Calculated properties

## InGa₂AlO₆ (Cm), +1.6% biaxial strain in the (001) plane, other dimensions held
MACE-MPA-0 (machine-learned potential) results
strain energy: 5.924 meV atom⁻¹
mean in-plane stress (negative in compression): 4.924 GPa